Simulation summary

DFT-HSE06 gives ZnAl2Te4 (I-4) a theoretical minimum vertical band gap of 2.515 eV. vdW-DF-C09 predicts that Ni3Zn3Ge (R-3m) (remark: doubtful) has a density of electronic states g(E) within roughly 0.2 eV on either side of the Fermi level of 0.472 states/eV per atom. DFT-PBEsol gives K2MgBr2I2 (I4/mmm) a V/N of 34.7 Å3/atom. HSE03 gives SOCl2 (P21/m, #11) a theoretical minimum vertical band gap of 4.569 eV. DFT-HSE06 predicts that SrCO3 (R3m, #160) (uniaxial strain ∥ [0001]: +1.5%, transverse dimensions constant) has an average nearest-neighbour interatomic distance of 1.540 angstrom, a distance from strontium to the closest atom in its first coordination shell of 2.562 angstrom and a maximum first-shell bond length around strontium of 2.759 angstrom. Measurements on unstrained AlP (F-43m) find a refractive index of 2.95 (at the band-gap energy). Measurements on unstrained AlP (sphalerite, F-43m) find an electronic permittivity of 7.5 (derived from refractive index measurements). SG4 gives AlP (P42/mnm, #136) (biaxially strained by +1.5% in the (100) plane) a lowest ω_opt(Γ) (< 0 if imaginary) of 48.98 cm⁻¹, an orientationally averaged electronic relative permittivity ε_r,∞ of 8.369 and a mean long-wavelength refractive index of 2.893. LAK gives V5TaIr2 (P-4m2, #115) (remark: doubtful: it includes the strain energy of another functional's geometry) a ΔH_f of -0.57 eV atom⁻¹. optB88-vdW gives Ca2IrPt3 (R-3m) (remark: without LO-TO splitting) a highest phonon wavenumber at q = 0 (without LO–TO splitting) of 214 cm⁻¹. Experiment gives ZnSiO3 (clinopyroxene P21/c) a bulk modulus of 68 GPa (high-pressure phase). rigid-ion Morse (force field) gives ZnSiO3 (Pm-3m, #221) a bulk modulus K of 218 GPa. DFT-PBEsol gives Li2HgSiSe2Te2 (Fmm2) (+2.4% shear strain between [010] and [100]) a theoretical minimum vertical band gap of 0.507 eV. DFT-HSE06 predicts that AuCu4 (I4/mmm, #139) has a theoretical electronic band gap of 0.00 eV. vdW-DF3-opt2 predicts that PNO (Cc, #9) has a V/N of 12.5 Å3/atom. PET-OMat-S (machine-learned potential) gives Nd2AuZnSi2 (P-6m2) a V/N of 22.0 Å3/atom. revTPSS gives FeCo2AlC (P4/mmm, #123) (under biaxial strain of +2% in the (100) plane, other dimensions fixed) a theoretical electronic band gap of 0.00 eV. DFT (LDA) gives Sn4Te4SeS (P2/m, #10) (remark: without LO-TO splitting) a highest phonon wavenumber at q = 0 (without LO–TO splitting) of 176 cm⁻¹. DFT (LDA) predicts that Cd2Fe3Si (R-3m, #166) (biaxially strained by +2.4% in the (0001) plane) has a density of electronic states g(E) within roughly 0.2 eV on either side of the Fermi level of 0.824 states/eV per atom, a degree of spin polarisation around E_F of -53.94 %, a largest local magnetic moment (spin contribution) of 1.804 Bohr magnetons and an average in-plane stress (tensile positive) of 6.207 GPa.